Computed values

Calculations on Ba4PdIn2O8 [I4/mmm] with DFT-r2SCAN yield a formation energy of -2.2 eV/atom.

With DFT-HSE06, we obtain for MnPaU3N8 [I4mm] a calculated band gap of 0.3 eV.

With DFT-r2SCAN, we obtain for the (101) face of Cs3ZnF5 [I4/mcm] (alternative termination) a surface energy of 0.4 J/m2.

Calculations on the (131) surface of Pt4CuAl [Cmmm] with DFT-r2SCAN yield a work function of 5.3 eV.

With DFT-r2SCAN, we obtain for Nb2Re [I4/mmm] a formation energy of -0.3 eV/atom.

With DFT-r2SCAN, we obtain for Cu2InAlSe2S2 [P1] a bulk modulus of 73 GPa.

With DFT-r2SCAN, we obtain for Rb2BeSiO4 [P63mc] a bulk modulus of 99 GPa.

Calculations on the (011) surface of Cs3SbS4 [Pnma] with r2SCAN+rVV10 yield a surface energy of 0.3 J/m2.